First-principles data

formula	space group	system	functional	remark	result
CuIn2S2Se2	C2	V_S⁰, 35-atom host supercell	DFT-PBEsol	-	near-Fermi-level density of states (DOS, window half-width ≈ 0.4 eV) 0.517 states/eV per atom
YCu2Ga2	I4/mmm	neutral Y vacancy, 25-atom cell, from the pure elements	DFT-r2SCAN	-	formation energy E_f 4.42 eV
Mg2Sn2P3As	C2	Au_Mg, on 1 of 12 sublattice sites	DFT-PBEsol	-	energy of substitution 1.70 eV
GdBiO4	C2/c	Sn_Bi, on 1 of 4 sublattice sites	DFT-HSE06	-	calculated widest gap in the density of states around E_F 1.868 eV; calculated occupied-unoccupied gap 0.311 eV; net spin magnetic moment per cell 27 Bohr magnetons; highest spin moment of any atom 6.947 Bohr magnetons
NbMo4	I4/m	(100) surface, 3.5 Å film	DFT-HSE06	-	near-Fermi-level density of states (DOS, window half-width ≈ 0.2 eV) 0.744 states/eV per atom
Bf-TiB	-	(100) surface plane, thickness t = 9.8 Å	PET-MAD-S 1.6 (machine-learned potential)	-	E_surf 3.65 J/m²
ε-InSe	-	atomically thin sheet, 2 ML	r²SCAN+D3(BJ)	-	CBM effective mass 0.17 m_e
Ba2RhPdGa	P4/nmm	(101) surface, 8.5 Å film	DFT-HSE06	-	WF 2.73 eV
Zn2In2O5	R3m	(11-20) surface plane, thickness t = 3.4 Å	PBEsol+D3	-	E_surf 1.14 J/m²
Pb8S5Se3	Pmm2	neutral Se interstitial, 32-atom cell	DFT-HSE06	-	calculated widest gap in the density of states around E_F 0.755 eV; calculated occupied-unoccupied gap 0.755 eV
As7P	P1	-	r²SCAN+D3(BJ)	-	mean atomic volume 22.9 Å3/atom
TeAsI	P21/m	-	rVV10	-	calculated E_g^dir 0.854 eV
ZrTi2Co6P6	Fmmm	-	DFT-PBEsol	doubtful: it relaxed to a cell whose proportions differ from the given one's by over 8%	formation energy from the elements -0.93 eV atom⁻¹
PdNiSb	F-43m	(110) surface plane, thickness t = 4.1 Å	WC	-	WF 4.61 eV
CaCuSn	P4/nmm	(100) surface plane, thickness t = 8.9 Å	SOGGA	-	near-Fermi-level density of states (DOS, window half-width ≈ 0.2 eV) 0.669 states/eV per atom
Ti4RuFe3	P4/mmm	-	r²SCAN+rVV10	-	mean atomic volume 13.1 Å3/atom
Rh2Pt3	I4/mmm	V_Pt⁰ (next to 4 Pt and 8 Rh), 45-atom host supercell	DFT-PBEsol	-	near-Fermi-level density of states (DOS, window half-width ≈ 0.4 eV) 1.510 states/eV per atom
Sc5RhGa4	P4/mmm	(101) surface plane, thickness t = 12.9 Å	GAM	doubtful: it includes the strain energy of another functional's geometry	E_surf 1.84 J/m²
Ta4Ru5Zn	P4/mmm	(110) surface plane, thickness t = 4.5 Å	DFT-HSE06	doubtful	near-Fermi-level density of states (DOS, window half-width ≈ 0.2 eV) 0.536 states/eV per atom
SrBiNO5	P1	As_Bi, on 1 of 4 sublattice sites	DFT-HSE06	-	unit-cell edge length a 5.581 Å; b lattice parameter 5.782 Å; c-axis lattice parameter 7.901 Å; average distance from the dopant site to its 4 nearest neighbors 1.938 Å; atomic volume change ΔΩ/Ω_0 -2.221 %
W2MoGe3Si3	I4mm	-	DFT-HSE06	-	near-Fermi-level density of states (DOS, window half-width ≈ 0.2 eV) 0.062 states/eV per atom
La2AsTe	P4/mmm	(110) surface, 9.4 Å film	HSE03	doubtful	near-Fermi-level density of states (DOS, window half-width ≈ 0.2 eV) 0.270 states/eV per atom
MgHgTe2	P3m1	-	DFT-PBEsol	-	direction-averaged hole mass m_h (harmonic mean) 0.131 m_e; arithmetic mean of the Voigt and Reuss shear moduli 12.09 GPa; Hill Young's modulus E_H 32.86 GPa; elastic stiffness c11 57.39 GPa; elastic stiffness c12 33.55 GPa
Cs2CdAsH	P21/m	(010) surface plane, thickness t = 6.7 Å	DFT-PBEsol	-	ionization potential 2.32 eV
Pb4SnSSe4	R3m	Cl_S, on 1 of 4 sublattice sites	DFT (LDA)	-	energy of substitution -0.29 eV
Ca3RuO6	R-3	-	DFT-r2SCAN	-	highest spin moment of any atom 1.306 Bohr magnetons
Rb2SrSn2Se4	C2/m	(010) surface plane, thickness t = 8.4 Å	DFT-HSE06	-	conduction band minimum below the vacuum level 2.49 eV
InAlP2	I-42d	(110) surface, 4.0 Å film	WC	-	conduction band minimum below the vacuum level 3.60 eV
WPt5	Cmmm	(100) surface plane, thickness t = 3.9 Å	WC	-	WF 5.24 eV
BaCaCu2Si2	P-3m1	(11-20) surface, 8.2 Å film	DFT-PBEsol	-	E_surf 1.04 J/m²
Mg3Y3Rh2Zn	P-62m	(10-10) surface plane, thickness t = 19.2 Å	DFT-r2SCAN	-	average nearest-neighbor distance 2.782 Å; distance between the top and bottom atomic planes of the slab 18.06 Å; shortest interatomic distance d_min 2.638 Å
NbSn2Se6	C2/m	-	HISS	-	calculated band gap 0.00 eV